With r2SCAN+rVV10 with HSE06 band edges, we obtain for Pm-3m VIr3(110) on R3m GeTe(11-20) (remark: this method failed a lab check: a barrier's change between two metals on one substrate) a hole barrier height of -0.16 eV.

With r2SCAN with hybrid band edges, we obtain for amorphous Sr0.7Nb0.3O1.45 on GaN (remark: a learned potential made the glass; this method missed its lab check) a valence-edge offset (hole barrier) of 0.775 eV.